Simulation summary

* Si–O bond cleavage in Si(OH)3-OAs(OH)2 (a cluster model of As-doped oxide) by aqueous H3PO4, 3 additional explicit H₂O, etchant at 1 mol L⁻¹, associative reaction path: PBE0-D3(BJ)/SMD//B3LYP-D4 (remark: this method missed its lab check) Δ‡G at 25 °C (greatest increase from the reactants or any preceding local minimum) 61.2 kJ mol⁻¹, per-bond log10 TST rate (rate in s⁻¹) for 1 M etchant at T = 25 °C 2.1